compound & symmetry & method & shear modulus [GPa] & Young's modulus [GPa] & Poisson ratio & density [g/cm³] & hydrostatic bulk modulus [GPa] & universal anisotropy index \\
\hline
Sr-Cu-In compound SrCuIn$_6$ & P4/mmm & r2SCAN & 20.4 & 53.7 & 0.32 & 6.76 & 48.5 & 0.17 \\
Rb$_2$BiMoO$_4$(PO$_4$) & Ibca & r2SCAN & 19.6 & 52.0 & 0.33 & 4.63 & 49.5 & 2.2 \\
barium rhodium fluoride BaRhF$_5$ & P2$_1$2$_1$2$_1$ & r2SCAN & 23.8 & 62.6 & 0.31 & 5.61 & 54.5 & 0.44 \\
strontium aluminum phosphide Sr$_4$AlP$_4$ & P4$_2$/nmc & r2SCAN+rVV10 & 26.3 & 67.3 & 0.28 & 3.41 & 51.5 & 0.34 \\